First-principles data

We ran r²SCAN on a Zn atom (bonded to 4 O; 3.76 Å from the defect) at interstitial H (charge -1; as H on metal; nearest metals Zn at 1.6 Å, Zn at 1.7 Å, Zn at 2.7 Å, In at 2.9 Å and Zn at 3.2 Å) in amorphous In-Zn oxide (In:Zn = 1:3) (remark: not checked against measurements; a learned potential made the glass; usually not the lowest form at this charge; includes a lasting rearrangement of the glass; without the cell's charged background, about 0.2 eV higher per unit of positive charge; with the core hole its sign may differ) and found that its initial-state chemical shift of the Zn 1s binding energy from its mean in the defect-free film is -0.23 eV and its initial-state ΔBE(Zn 1s) vs. the same atom without the defect is 0.14 eV.

When single Re atom on freestanding 1H-WSe₂ monolayer with two adjacent Se column vacancies (four Se atoms missing) (at the top of the penetration barrier) is calculated with r2SCAN+rVV10, the ΔE_def(sheet) is 2.81 eV.

We ran HISS + one-dimensional multiphonon theory with HSE06 coupling on Sb_Si–Siᵢ in silicon (net magnetization 0 μB (q = +3), 1 μB (q = +2), metastable geometry for q = +2) (remark: the pair isn't bound at some charges; the carrier changes its orbital on the way; such values missed their lab check badly, and real capture can be far faster) and found that its σ_p (direct multiphonon, 300 K, q = +2) is 7.2e-18 cm².

When interstitial H in amorphous In-Si-Zn oxide (In:Si:Zn = 3:1:2) (145-atom sample no. 6) is calculated with HISS + transition-state theory with r2SCAN prefactors (remark: a learned potential made the glass; the activation energy is too high, to judge by measurements on In-Ga-Zn oxides), the activation energy E_a for diffusion of the defect with charge +1 between 100 and 400 °C is 1.19 eV and the lg(D_0 / cm² s⁻¹), charge state +1, Arrhenius fit over 100–400 °C is -1.9.